Calculated properties

* 4H-silicon carbide, F replacing C neighboring a C vacancy, 4H polytype, charge +2, spin 1/2, on the quasi-cubic site of C and the quasi-cubic site of C, about C1 symmetry, nucleus: Si with 3 C at 1.87 to 1.90 Å and 1 Si at 2.65 Å, with the most spin: DD-PBE0 on HSE06 geometries local spin population from Voronoi analysis 0.251 electrons
* c-silicon, Al on a lattice site neighboring Cr at an interstitial site, charge 0, spin 5/2, about C3v symmetry, nucleus: Si with 4 Si at 2.32 to 2.36 Å, 4.83 Å from the atom with the most spin, mean of 3 alike: DD-PBE0 on HSE06 geometries local spin population from Voronoi analysis 0.018 electrons